Simulation summary

With r²SCAN+rVV10 shifted to the HSE06 gap, we obtain for KTlPu2Br8 in P2/m, monoclinic a long-wavelength index of refraction of 1.79, an electronic dielectric constant of 3.20, a refractive index at 589 nm of 1.82, a static electronic birefringence of 0.099, a double refraction for 589 nm light of 0.110 and an Abbe number of 32.
Calculations on CrCoRh2 in Pmmm, orthorhombic with DFT-r2SCAN yield a reflectance dip wavelength of 410 nm and a reflectance at the dip of 60 %.
Calculations on Ni6InAl in P4/mmm, tetragonal with DFT-r2SCAN yield a magnitude of CQ(Al) of 0.755 MHz and a maximum aluminum nuclear quadrupole resonance (NQR) frequency of 0.226 MHz.
Calculations on Mg2Ga2Al3 in Cmmm, orthorhombic with DFT-r2SCAN yield an average Bader volume of Mg of 6.3 Å³, an average Bader volume of Ga of 24.7 Å³ and an average Bader volume of Al of 20.4 Å³.
With DFT-r2SCAN, we obtain for GdRh3B2 in P6/mmm a magnetic moment at the Gd site of 7.18 Bohr magnetons and a magnetic moment at the Rh site of -0.03 Bohr magnetons.
Calculations on Ag2BiSbS4 in Imma, orthorhombic with r²SCAN shifted to the HSE06 gap yield a RI at 589 nm (along a) of 5.11, a b-axis refractive index at 589 nm of 4.76 and a refractive index for 589 nm light polarised parallel to the c-axis of 4.97.
Calculations on Mg4PtAg3 in P4/mmm, tetragonal with DFT-r2SCAN yield a Re εr at 633 nm wavelength of -17 and an imaginary part of the dielectric function at 633 nm of 11.
With DFT-r2SCAN, we obtain for Nd(SH)2Cl in P21/m, monoclinic a mean atomic volume of 19 A^3/atom.
Calculations on BiZnFeO5 in P21/c with r²SCAN+U yield an energy separation to the next valence band of the same spin of 0.18 eV.
With r²SCAN shifted to the HSE06 gap, we obtain for Ag3(PF6)Cl2 in C2/m, monoclinic a lowest photon energy with direct absorption coefficient α_dir ≥ 1 μm⁻¹ of 4.84 eV, a calculated offset of the absorption onset above the band gap of 1.20 eV, a lowest photon energy with direct absorption coefficient α_dir ≥ 10 μm⁻¹ of 5.60 eV, an α_dir(589 nm) of 0.00 per μm and a η_max of an ideal 0.5 μm thick solar cell (direct transitions only) of 0.0 %.
Calculations on Cr(N2H5)2(SO4)2 in P-1, triclinic with r²SCAN+rVV10 yield a conduction-band density-of-states effective mass of 6.9 m₀, a Nc at 300 K of 4.5e+20 cm^-3, a splitting between the lowest CB and the next like-spin CB of 0.82 eV, a hole density-of-states effective mass of 20 m₀, an effective density of states at the valence band edge at 300 K of 2.2e+21 cm^-3 and an energy separation to the next valence band of the same spin of 0.96 eV.
Calculations on Ba2Pt4Ga3Bi in P-4m2 with DFT-r2SCAN yield a plasma energy of 3.93 eV, a r.m.s. Fermi speed of 5.73 ×10⁵ m/s, a ρ0 × λ of 19.5 ×10⁻¹⁶ Ω m², an ωp,min of 2.01 eV, a highest plasma frequency ωp in any direction of 4.59 eV and a ρ × λ (best axis) of 14.4 ×10⁻¹⁶ Ω m².
With r²SCAN shifted to the HSE06 gap, we obtain for ErTmO2Se in P21/m a long-wavelength index of refraction of 2.21, an electronic dielectric constant of 4.90, a refractive index at 589 nm of 2.29, a static electronic birefringence of 0.134, a double refraction for 589 nm light of 0.164 and an Abbe number of 21.
Calculations on Na2CrNpSe4 in P2/m, monoclinic with DFT-r2SCAN yield a density of states at the Fermi level with spin-orbit coupling of 0.25 per eV per atom.
With DFT-r2SCAN, we obtain for Mg2Ir3PtSn4 in P-4m2, tetragonal a reflectivity (450 nm) of 54 %, a reflectivity (550 nm) of 57 %, a reflectivity (633 nm) of 56 % and a reflectivity (650 nm) of 56 %.
With DFT-r2SCAN, we obtain for half-Heusler UNiSn a U 6d PDOS per atom integrated over occupied states of 3.0, a U 6d-band center vs. EF (occupied states) of -2.51 eV, a U 5f PDOS per atom integrated over occupied states of 2.8, a U 5f-band center vs. EF (occupied states) of -0.88 eV, a Ni 3d PDOS per atom integrated over occupied states of 8.8 and a Ni 3d-band center vs. EF (occupied states) of -2.16 eV.